* (1 0 0)-oriented Ag7Cu surface (#65), 7.8 Å film: DFT (PBEsol) specific surface energy 1.21 J m-2
* (10-11)-oriented Ti7Ni6 surface (#166), 8.2 Å film: DFT (r2SCAN) specific surface energy 2.48 J m-2
* (3 1 1)-oriented L12 trinickel aluminide surface, 5.3 Å film: MACE-MPA-0 (machine-learned potential) specific surface energy 2.50 J m-2
* (1 0 0)-oriented ordered PbSe0.5Te0.5 surface (#31), 11.1 Å film: DFT (r2SCAN) specific surface energy 0.35 J m-2
* (1 0 0)-oriented Ta4Ga2N surface (#55), 7.2 Å film: PET-MAD-S 1.6 (machine-learned potential) specific surface energy 2.63 J m-2
* (11-20)-oriented RbAu3Si surface (#160), 10.2 Å film: DFT-LDA (remark: doubtful: it includes the strain energy of another functional's geometry) specific surface energy 0.75 J m-2
* KNaC2 (Pnma), (010) surface, 5.4 Å film: PET-OMAD-S (machine-learned potential) specific surface energy 0.38 J m-2
* (1 1 0)-oriented antifluorite dilithium oxide surface, 4.9 Å film: hybrid DFT (HSE06) specific surface energy 1.04 J m-2
* (1 1 0)-oriented B1 gallium mononitride surface, 4.5 Å film: PET-OMAD-S (machine-learned potential) specific surface energy 2.08 J m-2
* (0 1 0)-oriented Ba3Au4Cu2 surface (#12), 9.2 Å film: DFT (r2SCAN) specific surface energy 0.72 J m-2
* hafnium monoboride (HfB) (#63), (0 0 1) surface, 11.2 Å film: optB86b-vdW (remark: doubtful: it includes the strain energy of another functional's geometry) specific surface energy 3.04 J m-2
* (0 1 0)-oriented TiSi3C4 surface (#8), 6.3 Å film: PET-OMat-S+D3(BJ) (machine-learned potential) specific surface energy 2.47 J m-2